Simulation summary

[hybrid DFT (HSE06)] AlN, substitutional Na on the Al site, charge -1, spin 1/2, about Cs symmetry, nucleus: Al with 4 N at 1.87 to 1.88 Å, 1.88 Å from the atom with the most spin, mean of 2 alike (remark: the isotropic part lacks core polarization): ²⁷Al isotropic hyperfine coupling constant = -28.7 MHz, axial part b of the aluminum-27 hyperfine interaction (A∥ = A_iso + 2b) = 1.00 MHz